Calculated properties

When trigonal MoAl (P-3m1, no. 164) is calculated with DFT-r2SCAN, the volume is 15.1 A^3/atom.

When the (201) surface of orthorhombic Ti3P (Pnma, no. 62) is calculated with DFT-PBEsol, the vacuum work function is 3.90 eV.

We ran r2SCAN+rVV10 on a film of α-Ta(110) on cubic BAs(110) and found that its shortest interatomic distance across the interface is 2.36 Å and its potential step due to the interface dipole is 0.216 eV.

When the GaAs0.5Sb0.5/In0.5Al0.5As heterojunction grown on In0.9Ga0.1As(001) is calculated with HSE06 + SOC, the barrier height for electrons going from GaAs0.5Sb0.5 to In0.5Al0.5As is 0.120 eV, the barrier height for holes going from GaAs0.5Sb0.5 to In0.5Al0.5As is 0.598 eV, the calculated Eg(GaAs0.5Sb0.5) is 0.402 eV and the calculated Eg(In0.5Al0.5As) is 1.12 eV.

We ran HSE06 + SOC on the In0.125Ga0.875As0.25Sb0.75/AlSb heterojunction grown on InAs(001) and found that its barrier height for electrons going from In0.125Ga0.875As0.25Sb0.75 to AlSb is 0.731 eV, its barrier height for holes going from In0.125Ga0.875As0.25Sb0.75 to AlSb is 0.344 eV, its calculated Eg(In0.125Ga0.875As0.25Sb0.75) is 0.344 eV and its calculated Eg(AlSb) is 1.42 eV.

We ran r2SCAN+rVV10 on Pm-3m ScPt(110) on P42/mnm SnO2(100) and found that its shortest interatomic distance across the interface is 1.99 Å and its potential step due to the interface dipole is -2.28 eV.

When a film of α-Ta(110) on orthorhombic PdGe(111) is calculated with r2SCAN+rVV10, the ideal work of separation (W_sep) is 4.04 J m-2, the shortest interatomic distance across the interface is 2.62 Å and the junction contact potential is 0.202 eV.

When single-layer WSi2N4 on a Re(0001) electrode is calculated with r2SCAN+rVV10 with HSE06 band edges (remark: this method failed a lab check: a barrier's change between two contacts, against spectra), the Ec − EF at the interface is 0.898 eV and the EF − Ev at the interface is 1.80 eV.

When a Ba/In2AsP(001) Schottky contact is calculated with r2SCAN with HSE06 band edges (remark: this method failed a lab check: a barrier's change between two contacts on one III–V crystal; this method failed a lab check: a barrier's change between two nitrides or other such compounds on Si or Ge), the Ec − EF at the interface is -0.261 eV and the EF − Ev at the interface is 1.01 eV.

We ran r2SCAN with HSE06 band edges on Ba3Sb on amorphous SiO2 (remark: a learned potential made the glass; doubtful) and found that its EF − Ev at the interface is 6.55 eV.

When the (101) surface of orthorhombic TiRhAs (Pnma, no. 62) is calculated with DFT-r2SCAN, the surface energy σ is 1.77 J m-2.

We ran r2SCAN+rVV10 with HSE06 band edges on cubic Si(111)/trigonal BaMg2Bi2(0001) and found that its barrier height for holes going from Si to BaMg2Bi2 is -0.174 eV and its barrier height for electrons going from BaMg2Bi2 to Si is 0.371 eV.

We ran a learned potential, on a structure that it relaxed and DFT didn't on tetragonal CaGeN2 (I-42d, no. 122) (partner: Ag(111), face: (0 0 1)) and found that its adhesion work with the silver (111) surface predicted by a machine-learned interatomic potential on its own optimized geometry, without DFT optimization is 1.14 J m-2, its MLIP wetting ratio with Ag(111) (MLIP-relaxed structure, no DFT relaxation) is 0.47 and its interface energy with Ag(111) from a machine-learned potential (structure relaxed with that potential, not DFT) is 2.11 J m-2.

When a film of rhombohedral Al2O3(0001) on tetragonal PtS(112), fit 2 is calculated with r2SCAN+rVV10, the ideal work of separation (W_sep) is 1.16 J m-2, the shortest interatomic distance across the interface is 2.27 Å and the potential step due to the interface dipole is -0.161 eV.

When hexagonal Hf6CoGeSb (P-6, no. 174) is calculated with DFT-r2SCAN, the bulk elastic modulus is 136 GPa.

We ran r2SCAN+rVV10 with HSE06 band edges on cubic ZnS(110)/orthorhombic CsS(011) and found that its barrier height for holes going from ZnS to CsS is -2.69 eV and its barrier height for electrons going from CsS to ZnS is -1.99 eV.

When a film of rhombohedral Bi4Se3(0001) on rhombohedral InF3(01-12) is calculated with r2SCAN+rVV10, the shortest interatomic distance across the interface is 2.28 Å and the potential step due to the interface dipole is -0.0457 eV.

We ran HSE06 + SOC on the ZnSe/Zn0.9375Mg0.0625S0.8125Se0.1875 heterojunction grown on GaAs(110) and found that its barrier height for electrons going from ZnSe to Zn0.9375Mg0.0625S0.8125Se0.1875 is -0.0908 eV, its barrier height for holes going from ZnSe to Zn0.9375Mg0.0625S0.8125Se0.1875 is 0.407 eV, its calculated Eg(ZnSe) is 2.32 eV and its calculated Eg(Zn0.9375Mg0.0625S0.8125Se0.1875) is 2.63 eV.

We ran r2SCAN+rVV10 with HSE06 band edges on cubic LiCl(100)/monoclinic La2SiO5(100) and found that its barrier height for holes going from LiCl to La2SiO5 is -0.969 eV and its barrier height for electrons going from La2SiO5 to LiCl is 0.683 eV.

We ran r2SCAN+rVV10 with HSE06 band edges on SiO2(001) (P41212)/orthorhombic Si2CN4(100), fit 2 and found that its barrier height for holes going from SiO2 to Si2CN4 is -1.70 eV and its barrier height for electrons going from Si2CN4 to SiO2 is 0.0835 eV.

We ran r2SCAN+rVV10 on a film of cubic NaF(100) on rhombohedral Ga2O3(01-12) and found that its ideal work of separation (W_sep) is 0.648 J m-2, its shortest interatomic distance across the interface is 1.99 Å and its potential step due to the interface dipole is -2.03 eV.

We ran r2SCAN+rVV10 on P-6m2 NbN(10-10) on Pm-3m SrTiO3(100) and found that its shortest interatomic distance across the interface is 1.88 Å and its potential step due to the interface dipole is 1.28 eV.

When monoclinic Ta2O5(100)/hexagonal WS2(0001) is calculated with r2SCAN+rVV10 with HSE06 band edges, the barrier height for holes going from Ta2O5 to WS2 is -3.28 eV and the barrier height for electrons going from WS2 to Ta2O5 is -0.0988 eV.

When cubic NaF(100)/orthorhombic CaCl2(010), fit 2 is calculated with r2SCAN+rVV10 with HSE06 band edges, the barrier height for holes going from NaF to CaCl2 is -1.81 eV and the barrier height for electrons going from CaCl2 to NaF is -0.0168 eV.